Computed values

Compound  Symmetry  Method  Result
La2ScAl  P4mm  r2SCAN  lanthanum 5d occupation number per atom 2.4; normalized first moment of the occupied La 5d projected density of states about E<sub>F</sub> -1.09 eV; lanthanum 4f occupation number per atom 0.1; normalized first moment of the occupied La 4f projected density of states about E<sub>F</sub> -0.69 eV; scandium 3d occupation number per atom 1.8; normalized first moment of the occupied Sc 3d projected density of states about E<sub>F</sub> -1.11 eV
rhombohedral BaNi<sub>4</sub>As<sub>2</sub>  R-3m  r2SCAN  barium 5p occupation number per atom 6.0; normalized first moment of the occupied Ba 5p projected density of states about E<sub>F</sub> -13.86 eV; nickel 3d occupation number per atom 8.9; normalized first moment of the occupied Ni 3d projected density of states about E<sub>F</sub> -1.87 eV; arsenic 4s occupation number per atom 1.7; normalized first moment of the occupied As 4s projected density of states about E<sub>F</sub> -11.82 eV
tetragonal Ba<sub>2</sub>NiBiN  P4/mmm  r²SCAN+rVV10  bismuth 6p occupation number per atom 4.4; normalized first moment of the occupied Bi 6p projected density of states about E<sub>F</sub> -1.82 eV; nitrogen 2p occupation number per atom 4.4; normalized first moment of the occupied N 2p projected density of states about E<sub>F</sub> -3.69 eV
Pd3BiP  Imma  r2SCAN  palladium 4d occupation number per atom 9.2; normalized first moment of the occupied Pd 4d projected density of states about E<sub>F</sub> -3.36 eV; bismuth 6s occupation number per atom 1.9; normalized first moment of the occupied Bi 6s projected density of states about E<sub>F</sub> -11.01 eV; bismuth 6p occupation number per atom 3.0; normalized first moment of the occupied Bi 6p projected density of states about E<sub>F</sub> -3.50 eV
tetragonal NpOCl<sub>3</sub>  P4<sub>2</sub>/mnm  r²SCAN+rVV10  chlorine 3p occupation number per atom 5.2; occupied Cl 3p band center relative to the valence band maximum -1.88 eV
tetragonal SrLa<sub>4</sub>Zn<sub>5</sub>  P4/mmm  r2SCAN  lanthanum 5d occupation number per atom 2.7; normalized first moment of the occupied La 5d projected density of states about E<sub>F</sub> -1.55 eV; lanthanum 4f occupation number per atom 0.2; normalized first moment of the occupied La 4f projected density of states about E<sub>F</sub> -0.93 eV; zinc 3d occupation number per atom 10; normalized first moment of the occupied Zn 3d projected density of states about E<sub>F</sub> -7.18 eV
tetragonal Sr<sub>2</sub>In<sub>7</sub>Si  P-4m2  r2SCAN  indium 5s occupation number per atom 1.1; normalized first moment of the occupied In 5s projected density of states about E<sub>F</sub> -5.95 eV; indium 5p occupation number per atom 2.3; normalized first moment of the occupied In 5p projected density of states about E<sub>F</sub> -3.15 eV; silicon 3p occupation number per atom 2.8; normalized first moment of the occupied Si 3p projected density of states about E<sub>F</sub> -2.93 eV
tetragonal La<sub>2</sub>PdPt<sub>4</sub>Zn<sub>3</sub>  P-4m2  r2SCAN  platinum 5d occupation number per atom 9.1; normalized first moment of the occupied Pt 5d projected density of states about E<sub>F</sub> -3.27 eV; zinc 3d occupation number per atom 9.9; normalized first moment of the occupied Zn 3d projected density of states about E<sub>F</sub> -7.32 eV
half-Heusler LuNiSb  -  r2SCAN  lutetium 5d occupation number per atom 2.4; occupied Lu 5d band center relative to the valence band maximum -3.08 eV; lutetium 4f occupation number per atom 14; occupied Lu 4f band center relative to the valence band maximum -4.91 eV; nickel 3d occupation number per atom 8.9; occupied Ni 3d band center relative to the valence band maximum -2.06 eV
tetragonal YIr<sub>4</sub>Ge<sub>6</sub>  I-42m  r2SCAN  yttrium 4d occupation number per atom 2.0; normalized first moment of the occupied Y 4d projected density of states about E<sub>F</sub> -3.87 eV; iridium 5d occupation number per atom 8.0; normalized first moment of the occupied Ir 5d projected density of states about E<sub>F</sub> -4.09 eV; germanium 4s occupation number per atom 1.4; normalized first moment of the occupied Ge 4s projected density of states about E<sub>F</sub> -9.73 eV
tetragonal RuCu<sub>2</sub>Al<sub>3</sub>  P4/mmm  r2SCAN  ruthenium 4d occupation number per atom 7.7; normalized first moment of the occupied Ru 4d projected density of states about E<sub>F</sub> -2.61 eV; copper 3d occupation number per atom 9.7; normalized first moment of the occupied Cu 3d projected density of states about E<sub>F</sub> -4.10 eV; aluminum 3p occupation number per atom 2.3; normalized first moment of the occupied Al 3p projected density of states about E<sub>F</sub> -4.36 eV
monoclinic C<sub>16</sub>H<sub>20</sub>N<sub>2</sub>O  C2  r²SCAN+rVV10  nitrogen 2p occupation number per atom 3.6; occupied N 2p band center relative to the valence band maximum -5.80 eV
Ti2C  Pnma  r2SCAN  titanium 3d occupation number per atom 2.8; normalized first moment of the occupied Ti 3d projected density of states about E<sub>F</sub> -1.93 eV; carbon 2p occupation number per atom 3.4; normalized first moment of the occupied C 2p projected density of states about E<sub>F</sub> -3.45 eV
rhombohedral Sr<sub>6</sub>CaZr(BO<sub>3</sub>)<sub>6</sub>  R-3  r2SCAN  zirconium 4d occupation number per atom 1.8; occupied Zr 4d band center relative to the valence band maximum -4.01 eV; boron 2p occupation number per atom 1.0; occupied B 2p band center relative to the valence band maximum -3.99 eV; oxygen 2p occupation number per atom 5.1; occupied O 2p band center relative to the valence band maximum -2.33 eV
tetragonal Tl<sub>2</sub>MgSnS<sub>4</sub>  I-42m  r²SCAN+rVV10  thallium 6s occupation number per atom 1.8; occupied Tl 6s band center relative to the valence band maximum -4.35 eV; thallium 6p occupation number per atom 1.0; tin 5s occupation number per atom 1.2; occupied Sn 5s band center relative to the valence band maximum -8.54 eV; tin 5p occupation number per atom 2.0
monoclinic NaTlBe<sub>2</sub>F<sub>6</sub>  C2/c  r2SCAN  thallium 6s occupation number per atom 1.8; occupied Tl 6s band center relative to the valence band maximum -1.39 eV; thallium 6p occupation number per atom 0.3; occupied Tl 6p band center relative to the valence band maximum -3.14 eV; fluorine 2p occupation number per atom 5.6; occupied F 2p band center relative to the valence band maximum -3.07 eV
orthorhombic TiMnSi  Pnma  r2SCAN  titanium 3d occupation number per atom 3.0; normalized first moment of the occupied Ti 3d projected density of states about E<sub>F</sub> -1.88 eV; manganese 3d occupation number per atom 5.8; normalized first moment of the occupied Mn 3d projected density of states about E<sub>F</sub> -2.79 eV; silicon 3p occupation number per atom 3.3; normalized first moment of the occupied Si 3p projected density of states about E<sub>F</sub> -3.49 eV
orthorhombic CH<sub>2</sub>N<sub>5</sub>Rb  Pnma  r²SCAN+rVV10  rubidium 4p occupation number per atom 6.0; occupied Rb 4p band center relative to the valence band maximum -9.45 eV; carbon 2p occupation number per atom 2.1; occupied C 2p band center relative to the valence band maximum -6.10 eV; nitrogen 2p occupation number per atom 3.6; occupied N 2p band center relative to the valence band maximum -4.14 eV
tetragonal Sr<sub>2</sub>Ag<sub>3</sub>GaSn<sub>4</sub>  P-4m2  r2SCAN  tin 5s occupation number per atom 1.5; normalized first moment of the occupied Sn 5s projected density of states about E<sub>F</sub> -7.39 eV; tin 5p occupation number per atom 3.2; normalized first moment of the occupied Sn 5p projected density of states about E<sub>F</sub> -2.67 eV
orthorhombic C<sub>7</sub>H<sub>8</sub>BNO<sub>2</sub>  P2<sub>1</sub>2<sub>1</sub>2<sub>1</sub>  r²SCAN+rVV10  carbon 2p occupation number per atom 2.8; occupied C 2p band center relative to the valence band maximum -4.57 eV; hydrogen 1s occupation number per atom 0.7; occupied H 1s band center relative to the valence band maximum -5.24 eV; boron 2p occupation number per atom 1.4; occupied B 2p band center relative to the valence band maximum -4.81 eV
Sr2Sn3Ge  Pmm2  r2SCAN  germanium 4p occupation number per atom 3.2; normalized first moment of the occupied Ge 4p projected density of states about E<sub>F</sub> -2.63 eV
SbTe3  Pmmm  r²SCAN+rVV10  tellurium 5p occupation number per atom 4.0; normalized first moment of the occupied Te 5p projected density of states about E<sub>F</sub> -3.16 eV
hexagonal IrZn<sub>3</sub>  P6<sub>3</sub>/mmc  r2SCAN  iridium 5d occupation number per atom 8.7; normalized first moment of the occupied Ir 5d projected density of states about E<sub>F</sub> -2.72 eV; zinc 3d occupation number per atom 10; normalized first moment of the occupied Zn 3d projected density of states about E<sub>F</sub> -7.74 eV
YbTe2  P4/nmm  r²SCAN+rVV10  ytterbium 5d occupation number per atom 1.9; ytterbium 4f occupation number per atom 13.6; normalized first moment of the occupied Yb 4f projected density of states about E<sub>F</sub> -0.77 eV; tellurium 5s occupation number per atom 1.7; normalized first moment of the occupied Te 5s projected density of states about E<sub>F</sub> -11.02 eV; tellurium 5p occupation number per atom 4.3
orthorhombic Sc<sub>3</sub>Cu<sub>4</sub>Ge<sub>2</sub>Si<sub>2</sub>  Immm  r2SCAN  germanium 4p occupation number per atom 3.3; normalized first moment of the occupied Ge 4p projected density of states about E<sub>F</sub> -3.14 eV; silicon 3p occupation number per atom 3.5; normalized first moment of the occupied Si 3p projected density of states about E<sub>F</sub> -3.54 eV
rhombohedral CuNi<sub>6</sub>S<sub>8</sub>  R-3  r2SCAN  copper 3d occupation number per atom 9.7; normalized first moment of the occupied Cu 3d projected density of states about E<sub>F</sub> -2.28 eV; nickel 3d occupation number per atom 8.6; normalized first moment of the occupied Ni 3d projected density of states about E<sub>F</sub> -2.62 eV; sulfur 3p occupation number per atom 4.6; normalized first moment of the occupied S 3p projected density of states about E<sub>F</sub> -4.38 eV
Li3Pa2USe6  C2/m  r2SCAN  selenium 4p occupation number per atom 4.6; normalized first moment of the occupied Se 4p projected density of states about E<sub>F</sub> -3.75 eV
C14H28Al4B2Br14N4  P-1  r²SCAN+rVV10  nitrogen 2p occupation number per atom 2.9; occupied N 2p band center relative to the valence band maximum -5.69 eV; hydrogen 1s occupation number per atom 0.7; occupied H 1s band center relative to the valence band maximum -4.86 eV; aluminum 3p occupation number per atom 1.0; occupied Al 3p band center relative to the valence band maximum -2.95 eV
tetragonal Ir<sub>2</sub>CrAl  P4/mmm  r2SCAN  iridium 5d occupation number per atom 8.1; normalized first moment of the occupied Ir 5d projected density of states about E<sub>F</sub> -3.38 eV; chromium 3d occupation number per atom 4.9; normalized first moment of the occupied Cr 3d projected density of states about E<sub>F</sub> -2.33 eV; aluminum 3p occupation number per atom 2.2; normalized first moment of the occupied Al 3p projected density of states about E<sub>F</sub> -4.97 eV
tetragonal Ca<sub>2</sub>PtCu<sub>3</sub>Sn<sub>4</sub>  P-4m2  r2SCAN  tin 5p occupation number per atom 3.3; normalized first moment of the occupied Sn 5p projected density of states about E<sub>F</sub> -3.03 eV
monoclinic Na<sub>5</sub>PuO<sub>6</sub>  C2/m  r2SCAN  plutonium 6d occupation number per atom 1.7; occupied Pu 6d band center relative to the valence band maximum -2.92 eV; plutonium 5f occupation number per atom 4.7; occupied Pu 5f band center relative to the valence band maximum -1.44 eV; oxygen 2p occupation number per atom 4.8; occupied O 2p band center relative to the valence band maximum -1.60 eV
rhombohedral Rb<sub>3</sub>AgS<sub>2</sub>  R-3c  r²SCAN+rVV10  rubidium 4p occupation number per atom 6.0; occupied Rb 4p band center relative to the valence band maximum -10.53 eV; silver 4d occupation number per atom 9.8; occupied Ag 4d band center relative to the valence band maximum -3.35 eV; sulfur 3p occupation number per atom 5.3; occupied S 3p band center relative to the valence band maximum -0.80 eV